DFT results

Compound; System; Theory; Result
gaseous In(hfac); name: (hexafluoroacetylacetonato)indium; ωB97X-D3(BJ); "net Hirshfeld charge on the In atom 0.40 e; Hirshfeld charge on the hexafluoroacetylacetonato ligand -0.40 e"
gaseous InH(NMe2)2⁻; doublet, anion of: bis(dimethylamido)hydridoindium; ωB97X-D3(BJ); "net Hirshfeld charge on the In atom 0.15 e; partial charge (Hirshfeld) of the lone H on central In -0.22 e; lowest Hirshfeld charge on a single dimethylamido ligand -0.48 e; most positive Hirshfeld partial charge on a single N(CH3)2 ligand -0.46 e; In Hirshfeld spin population 0.71; Hirshfeld spin on the terminal H bound directly to the central In 0.10"
gaseous InMeBr; name: bromo(methyl)indium; ωB97X-D3(BJ); "net Hirshfeld charge on the In atom 0.42 e; total Hirshfeld charge of the methyl group -0.12 e; net Hirshfeld charge on the Br atom -0.30 e; In Hirshfeld spin population 0.64; spin population on the CH₃ ligand from Hirshfeld analysis 0.25; Br Hirshfeld spin population 0.11"
gaseous InMe2(vinyl)⁺; doublet, cation of: dimethyl(vinyl)indium; ωB97X-D3(BJ); "net Hirshfeld charge on the In atom 0.79 e; least positive Hirshfeld charge on one methyl ligand -0.01 e; q_max (Hirshfeld, single CH3 ligand) 0.22 e; Hirshfeld group charge q(CH=CH₂) 0.00 e; In Hirshfeld spin population 0.14; lowest integrated Hirshfeld spin density on a single CH3 ligand 0.05"
gaseous In(NEtMe)2; name: bis(ethylmethylamido)indium; ωB97X-D3(BJ); "net Hirshfeld charge on the In atom 0.39 e; Hirshfeld charge on each ethylmethylamido ligand -0.20 e; In Hirshfeld spin population 0.58; Hirshfeld spin population on each ethylmethylamido ligand 0.21"
gaseous InCpMe⁻; singlet, rearranged, anion of: (cyclopentadienyl)(methyl)indium; ωB97X-D3(BJ); net Hirshfeld charge on the In atom 0.09 e
gaseous InMe2(iPr)⁻; doublet, anion of: isopropyldimethylindium; ωB97X-D3(BJ); "net Hirshfeld charge on the In atom 0.11 e; net Hirshfeld charge of each methyl (CH3) ligand -0.36 e; Hirshfeld charge on the isopropyl group -0.39 e; In Hirshfeld spin population 0.73; spin population (Hirshfeld) of each Me ligand 0.08; Hirshfeld spin population on the isopropyl ligand 0.10"
gaseous InMe(iBu); name: isobutyl(methyl)indium; ωB97X-D3(BJ); "net Hirshfeld charge on the In atom 0.34 e; total Hirshfeld charge of the methyl group -0.20 e; Hirshfeld charge on the isobutyl ligand -0.14 e; In Hirshfeld spin population 0.71; spin population on the CH₃ ligand from Hirshfeld analysis 0.13; Hirshfeld spin population on the isobutyl ligand 0.16"
gaseous InH2Ph⁺; doublet, cation of: dihydrido(phenyl)indium; ωB97X-D3(BJ); "net Hirshfeld charge on the In atom 0.70 e; Hirshfeld charge of each terminal hydrogen attached directly to the central indium -0.07 e; Hirshfeld charge on the phenyl ligand 0.44 e; In Hirshfeld spin population 0.10; integrated spin density per monoatomic H ligand of the central In (Hirshfeld partitioning) 0.01; Hirshfeld spin population on the phenyl ligand 0.87"
gaseous InH2(NMe2)⁺; doublet, cation of: (dimethylamido)dihydridoindium; ωB97X-D3(BJ); "net Hirshfeld charge on the In atom 0.75 e; Hirshfeld charge of each terminal hydrogen attached directly to the central indium -0.07 e; Hirshfeld charge on the NMe2 ligand 0.39 e; In Hirshfeld spin population 0.03; integrated spin density per monoatomic H ligand of the central In (Hirshfeld partitioning) 0; Hirshfeld α − β electron population of the N(CH₃)₂ fragment 0.97"
gaseous InMe2(OiPr); name: isopropoxodimethylindium; ωB97X-D3(BJ); "net Hirshfeld charge on the In atom 0.64 e; net Hirshfeld charge of each methyl (CH3) ligand -0.16 e; Hirshfeld charge q(OiPr) -0.33 e"
gaseous InCl2(StBu)⁻; doublet, anion of: (tert-butanethiolato)dichloroindium; ωB97X-D3(BJ); "net Hirshfeld charge on the In atom 0.23 e; q_Hirshfeld per Cl atom -0.42 e; Hirshfeld charge on the tert-butanethiolato ligand -0.41 e; In Hirshfeld spin population 0.68; Hirshfeld spin population on each Cl atom 0.09; Hirshfeld spin population on the tert-butanethiolato ligand 0.15"